crystal	space group	system	theory	net magnetic moment μ [μ_B/atom]
Co₂Fe₃	C2/m	(001) plane strained biaxially by -2.4%	r2SCAN	2.38